At the DD-RSH-CAM level, molybdenum-site strontium (Sr(Mo)) in 2H-MoSe2 (space group P6_3/mmc, no. 194) (remark: this charge state isn't settled) shows a Sr–Se nearest-neighbour bond length for charge -3 of 2.78 Å and an off-center displacement of Sr (charge state -3) of 0.01 Å.

At the DFT-HSE06 level, zinc-site strontium (Sr(Zn)) in cubic ordered Mg0.125Zn0.875Se (space group F-43m, no. 216) (chemically ordered alloy, 4b site, 4 Se neighbors, mean bond length 2.47 Å) shows a Sr–Se nearest-neighbour bond length for charge 0 of 2.84 Å and an off-center displacement of Sr (charge state 0) of 0.03 Å.